Computed values

Ni$_{16}$Mo$_{2}$Ta$_{4}$Ge$_{7}$ [I4/mmm], (112) face, spin polarisation off / DFT-r2SCAN / surface formation energy: 2.00 J/m2
Cd$_{3}$TeI$_{4}$ [I$\bar{4}$m2] / r2SCAN+rVV10 / volume: 39.5 Å³/atom